Computed values

Formula, Case, Functional, Volume per atom [Å3/atom]
cobalt blue (Al2CoO4), (001) plane strained biaxially by +3.6%, GGA-PBEsol, 9.7